Within DFT (PBEsol), the polar Pca2₁ phase of ZrO₂ with 6.25 cat.% Sc and compensating vacancies on 1.56% of O sites ((001) epitaxial film, biaxial strain of +2%, alloy modelled by one Zr₃₀Sc₂O₆₃ SQS, spatially uniform switching via a tetragonal structure) (remark: not checked against measurements; the tetragonal structure is no minimum here, so the path may pass by others) is found to have an energy of the reversed state relative to the start, with the dopants left in place of 4.6 meV per formula unit and a spontaneous polarization (half the charge switched along c) of 43.3 μC/cm². Hf₀.₅Zr₀.₅O₂ (Pca2₁) doped with Si at 6.25% of the cation sublattice (no applied stress, Hf₁₅Zr₁₅Si₂O₆₄ quasirandom supercell (one configuration), homogeneous reversal via polar-spacer layer interchange) was studied in DFT (PBEsol) (remark: not checked against measurements), where its energy of the reversed state relative to the start, with the dopants left in place equals -1.9 meV per formula unit and its spontaneous polarization (half the charge switched along c) equals 41.8 μC/cm². the polar Pca2₁ phase of Hf₀.₅Zr₀.₅O₂ with 6.25 cat.% V and N on 3.12% of anion sites (no applied stress, Hf₁₅Zr₁₅V₂O₆₂N₂ quasirandom supercell (one configuration), homogeneous reversal via polar-spacer layer interchange) was studied in r²SCAN+rVV10 (remark: not checked against measurements), where its energy of the reversed state relative to the start, with the dopants left in place equals 18.3 meV per formula unit and its spontaneous polarization (half the charge switched along c) equals 46.9 μC/cm². Within DFT (LDA), the polar Pca2₁ phase of Hf₀.₅Zr₀.₅O₂ with 3.12 cat.% Mg and compensating vacancies on 1.56% of O sites (no applied stress, Zr₁₆Hf₁₅MgO₆₃ quasirandom supercell (one configuration), homogeneous reversal via polar-spacer layer interchange) (remark: not checked against measurements) is found to have an energy of the reversed state relative to the start, with the dopants left in place of 20.4 meV per formula unit and a spontaneous polarization (half the charge switched along c) of 52.9 μC/cm². polar orthorhombic (Pca21) HfO2 with Cd on 3.12% of the cation sites and compensating vacancies on 1.56% of the O sites (stress-free, one quasi-random Hf31CdO63 cell, uniform polarization reversal with the polar and spacer layers swapping roles) was studied in DFT (LDA) (remark: not checked against measurements), where its energy of the reversed state relative to the start, with the dopants left in place equals 17.5 meV per formula unit and its spontaneous polarization (half the charge switched along c) equals 54.0 μC/cm². Within r²SCAN+rVV10, oxygen-deficient ferroelectric o-phase Hf₀.₇₅Zr₀.₂₅O₂ (Pca2_1), uncompensated, O-site vacancy fraction 1.56% (no applied stress, Hf₂₄Zr₈O₆₃ quasirandom supercell (one configuration), homogeneous reversal via polar-spacer layer interchange) (remark: not checked against measurements) is found to have an energy of the reversed state relative to the start, with the dopants left in place of 7.8 meV per formula unit and a spontaneous polarization (half the charge switched along c) of 54.3 μC/cm². the polar Pca2₁ phase of HfO₂ with 3.12 cat.% Mg and compensating vacancies on 1.56% of O sites ((001) layer under equibiaxial strain of -2%, one Hf₃₁MgO₆₃ special quasi-random cell, domain-wall-free switching through Pbcm with oxygen displaced across the cation layers) was studied in DFT (LDA) (remark: not checked against measurements), where its energy of the reversed state relative to the start, with the dopants left in place equals -0.1 meV per formula unit and its spontaneous polarization (half the charge switched along c) equals 66.2 μC/cm². polar orthorhombic (Pca21) ZrO₂ with Y on 6.25% of the cation sites and Ta on 6.25% of the cation sites ((001) epitaxial film, biaxial strain of +2%, alloy modelled by one Zr₂₈Y₂Ta₂O₆₄ SQS, spatially uniform switching via a tetragonal structure) was studied in r²SCAN+rVV10 (remark: not checked against measurements; the tetragonal structure is no minimum here, so the path may pass by others), where its energy of the reversed state relative to the start, with the dopants left in place equals -3.9 meV per formula unit and its spontaneous polarization (half the charge switched along c) equals 44.3 μC/cm². Within DFT (LDA), polar orthorhombic (Pca21) HfO2 with Ce on 6.25% of the cation sites ((001) film at +2% biaxial strain, one quasi-random Hf30Ce2O64 cell, uniform polarization reversal through the tetragonal structure) (remark: not checked against measurements; the tetragonal structure is no minimum here, so the path may pass by others) is found to have an energy of the reversed state relative to the start, with the dopants left in place of 3.1 meV per formula unit and a spontaneous polarization (half the charge switched along c) of 48.1 μC/cm². Within DFT (r2SCAN), the polar Pca2₁ phase of ZrO₂ with 3.12 cat.% Mg and compensating vacancies on 1.56% of O sites ((111) epitaxial film, biaxial strain of -2%, alloy modelled by one Zr₃₁MgO₆₃ SQS, spatially uniform switching via a tetragonal structure) (remark: not checked against measurements) is found to have an energy of the reversed state relative to the start, with the dopants left in place of 9.9 meV per formula unit and a spontaneous polarization (half the charge switched along c) of 50.5 μC/cm². the polar Pca2₁ phase of Hf₀.₅Zr₀.₅O₂ with 3.12 cat.% Be and compensating vacancies on 1.56% of O sites (no applied stress, Zr₁₆Hf₁₅BeO₆₃ quasirandom supercell (one configuration), homogeneous reversal via polar-spacer layer interchange) was studied in DFT (PBEsol) (remark: not checked against measurements), where its energy of the reversed state relative to the start, with the dopants left in place equals 5.3 meV per formula unit and its spontaneous polarization (half the charge switched along c) equals 47.9 μC/cm². Within r²SCAN+rVV10, the polar Pca2₁ phase of Hf₀.₅Zr₀.₅O₂ with 3.12 cat.% Ca and compensating vacancies on 1.56% of O sites ((001) epitaxial film, biaxial strain of +3%, alloy modelled by one Zr₁₆Hf₁₅CaO₆₃ SQS, spatially uniform switching via a tetragonal structure) (remark: not checked against measurements; the tetragonal structure is no minimum here, so the path may pass by others) is found to have an energy of the reversed state relative to the start, with the dopants left in place of 11.0 meV per formula unit and a spontaneous polarization (half the charge switched along c) of 37.0 μC/cm². Within DFT (r2SCAN), polar orthorhombic (Pca21) HfO2 with Sr on 6.25% of the cation sites and compensating vacancies on 3.12% of the O sites (stress-free, one quasi-random Hf30Sr2O62 cell, uniform polarization reversal through the tetragonal structure) (remark: not checked against measurements; the tetragonal structure is distorted) is found to have an energy of the reversed state relative to the start, with the dopants left in place of 67.5 meV per formula unit and a spontaneous polarization (half the charge switched along c) of 39.6 μC/cm². polar orthorhombic (Pca21) ZrO2 with Ga on 3.12% of the cation sites and Nb on 3.12% of the cation sites (stress-free, one quasi-random Zr30GaNbO64 cell, uniform polarization reversal with the polar and spacer layers swapping roles) was studied in DFT (r2SCAN) (remark: not checked against measurements), where its energy of the reversed state relative to the start, with the dopants left in place equals -1.1 meV per formula unit and its spontaneous polarization (half the charge switched along c) equals 48.6 μC/cm². Within DFT (r2SCAN), Mg-doped wurtzite Al₀.₆₇Sc₀.₃₃N with 12.5% cation substitution and compensating N vacancies on 4.17% of N sites (unstressed, one Al₂₆Sc₁₆Mg₆N₄₆ SQS, uniform polarity inversion across the flat-layer hexagonal state) (remark: not checked against measurements) is found to have an energy of the reversed state relative to the start, with the dopants left in place of 14.0 meV per formula unit. polar orthorhombic (space group No. 29) HfO₂ co-substituted with Y (3.12% of cation sites) and Sc (3.12% of cation sites) plus compensating O-site vacancies (1.56% of O sites) (no applied stress, Hf₃₀YScO₆₃ quasirandom supercell (one configuration), homogeneous reversal via polar-spacer layer interchange) was studied in DFT (LDA) (remark: not checked against measurements), where its energy of the reversed state relative to the start, with the dopants left in place equals 19.0 meV per formula unit and its spontaneous polarization (half the charge switched along c) equals 53.2 μC/cm².